Simulation summary

Within WC, Ti2TaSi5Ge in P1 (remark: doubtful: it includes the strain energy of another functional's geometry) is found to have an energy of mixing from Ti2TaGe6 and Ti2TaSi6 in the C222 structure of 8.741 meV/atom.